Computed values

formula  case  functional  remark  ground-state IAO charge of Ge [e]
coherent Si0.75Ge0.25/Si(001) heterostructure with Si0.75Ge0.25 strained to the substrate  Ge atom (bonded to 4 Si at 2.39 to 2.42 Å; 3.8 Å from the defect's centre; 6.2 Å into the Si0.75Ge0.25 from the other interface) at a Ge vacancy (charge -1; spin moment 1 μB; 7.6 Å into the Si0.75Ge0.25 from the interface) in a stack  HSE06  one small model of the interface  -0.10
pseudomorphic Si0.5Ge0.5 on Si(001)  Ge atom (bonded to 1 Si at 2.42 Å and 2 Ge at 2.48 to 2.49 Å; 2.0 Å from the defect's centre; 6.1 Å into the Si0.5Ge0.5 from the interface) at a Si vacancy (charge -2; 4.9 Å into the Si0.5Ge0.5 from the interface) in a stack  HSE06  one small model of the interface  -0.20
SiO2/Si0.5Ge0.5(001) system with the in-plane lattice parameter fixed to that of Si  Ge atom (bonded to 2 Si at 2.36 to 2.38 Å and 2 Ge at 2.42 to 2.43 Å; 3.3 Å from the defect's centre; 7.6 Å into the Si0.5Ge0.5 from the other interface) at interstitial H (charge +1; 8.3 Å into the Si0.5Ge0.5 from the interface) in a stack  HSE06  one small model of the interface; the alloy is an ordered stand-in  -0.06